Computed values

formula & symmetry & case & functional & result \\
\hline
ordered W$_{0.5}$Mo$_{0.5}$Pt & P4/mmm, #123 & Au$_{Pt}$, 1 in 16 & r²SCAN & density of states within about 0.4 eV of the Fermi level 0.733 states/eV per atom \\
MgRh$_2$Pt & P4/mmm, #123 & Pb$_{Mg}$, 1 in 8 & mBEEF & density of states within about 0.4 eV of the Fermi level 0.771 states/eV per atom \\
SnGe2Si5 & P3m1 & P substituting for Si (site 4 of 10), 1 in 30 & PBEsol & density of states within about 0.4 eV of the Fermi level 0.164 states/eV per atom \\
TaMo$_3$S$_7$Te & P3m1, #156 & P$_{S}$ (site 1 of 7), 1 in 28 & rVV10 & density of states within about 0.4 eV of the Fermi level 0.267 states/eV per atom \\
PdCuTe$_4$ & P2/m, #10 & Se$_{Te}$ (next to 1 Cu and 2 Pd), 1 in 32 & HSE12s & density of states within about 0.4 eV of the Fermi level 0.416 states/eV per atom \\
hcp aluminium & P6$_3$/mmc, #194 & - & PBEsol & density of states within about 0.4 eV of the Fermi level 0.426 states/eV per atom \\
ordered Hf$_{0.6}$Zr$_{0.4}$Se$_{1.2}$Te$_{0.8}$ & P3m1, #156 & vanadium atom occupying a Zr lattice site (site 1 of 2), 1 in 6 & r2SCAN+D3(BJ) & density of states within about 0.4 eV of the Fermi level 0.207 states/eV per atom; spin polarisation near the Fermi level 27.63 %; net spin moment of the cell 1.709 μB; largest spin moment on one atom 1.916 μB \\
HfIrRh$_2$ & P4/mmm, #123 & - & r2SCAN+rVV10 & density of states within about 0.4 eV of the Fermi level 0.792 states/eV per atom \\
TiCuGeSi & P4/nmm, #129 & neutral Si$_{Cu}$, 32-atom cell & HSEsol & density of states within about 0.4 eV of the Fermi level 0.227 states/eV per atom \\
RuRhAl$_{12}$ & Amm2, #38 & neutral Rh$_{i}$, 28-atom cell & HSE03 & density of states within about 0.4 eV of the Fermi level 0.281 states/eV per atom \\
Y$_3$InO & P6$_3$/mmc, #194 & La$_{Y}$, 8.33% La & r²SCAN & density of states within about 0.4 eV of the Fermi level 0.796 states/eV per atom \\
Mn2CrGeS6 & R3 & - & HSE06 & density of states within about 0.4 eV of the Fermi level 0.278 states/eV per atom; spin polarisation near the Fermi level 26.67 %; largest spin moment on one atom 4.156 μB \\
U4B3C5 & Pmm2 & - & r²SCAN & density of states within about 0.4 eV of the Fermi level 1.115 states/eV per atom \\
ZrTi$_2$N$_3$ & P$\bar{3}$m1, #164 & P$_{N}$ (site 4 of 4), 1 in 24 & HSE06 & density of states within about 0.4 eV of the Fermi level 0.301 states/eV per atom \\
SrAg$_3$Al$_2$ & P6/mmm, #191 & La$_{Sr}$, 16.7% La & HSE06 & density of states within about 0.4 eV of the Fermi level 0.407 states/eV per atom \\
Ba2In5Al3 & P-4m2 & neutral Al vacancy (5-fold site), 30-atom cell & r2SCAN+SOC & density of states within about 0.4 eV of the Fermi level 0.328 states/eV per atom \\
YPdBC & P4/nmm, #129 & - & PBEsol & density of states within about 0.4 eV of the Fermi level 0.210 states/eV per atom \\
Ba$_2$AuGa$_3$Al$_4$ & P$\bar{4}$m2, #115 & Sr$_{Ba}$, 1 in 8 & r²SCAN & density of states within about 0.4 eV of the Fermi level 0.317 states/eV per atom \\
Y2Pd4ZnSi3 & P-4m2 & - & r2SCAN+SOC & density of states within about 0.4 eV of the Fermi level 0.510 states/eV per atom \\
SnPt$_3$SSe$_7$ & P3m1, #156 & neutral O$_{i}$, 48-atom cell & r²SCAN & density of states within about 0.4 eV of the Fermi level 0.114 states/eV per atom \\
V$_4$AlC$_2$P & P$\bar{6}$m2, #187 & B$_{C}$, 1 in 8 & HSE12s & density of states within about 0.4 eV of the Fermi level 0.296 states/eV per atom \\
CrB-type yttrium monosilicide & - & Pt$_{Y}$, 6.25% Pt & WC & density of states within about 0.4 eV of the Fermi level 0.546 states/eV per atom \\
TaSi2 & P3212 & Ag substituting for Si, 1 in 18 & PBEsol & density of states within about 0.4 eV of the Fermi level 0.280 states/eV per atom \\
Mg$_4$In$_2$N & I4$_1$/amd, #141 & - & TPSS & density of states within about 0.4 eV of the Fermi level 0.176 states/eV per atom \\